{"compound": "TiRuP", "space_group": "P-62m, No. 189", "method": "r²SCAN+SOC", "remark": "not checked against measurements; the lattice has imaginary phonons at 295 K in one or more functionals", "total Fermi surface area, summed over both spins [Å⁻²]": 19.9, "average Fermi velocity [×10⁵ m/s]": 2.16, "electronic density of states at the Fermi energy, N(EF) [states/(eV atom)]": 1.02}